{"formula": "C₆H₂Ag₂N₂O₄", "sg": "P4₃", "xc": "r2SCAN+rVV10", "number of 4d electrons per silver atom in filled states": 9.9, "centroid of the occupied Ag 4d PDOS (E_VBM = 0) [eV]": -1.91, "number of 2p electrons per carbon atom in filled states": 2.1, "centroid of the occupied C 2p PDOS (E_VBM = 0) [eV]": -6.11, "number of 2p electrons per oxygen atom in filled states": 4.7, "centroid of the occupied O 2p PDOS (E_VBM = 0) [eV]": -3.87}
{"formula": "CuMnTeS", "sg": "R3m", "xc": "DFT-r2SCAN", "number of 5p electrons per tellurium atom in filled states": 4.6, "Te 5p-band center vs. EF (occupied states) [eV]": -2.74, "number of 3p electrons per sulfur atom in filled states": 5.1, "S 3p-band center vs. EF (occupied states) [eV]": -3.61}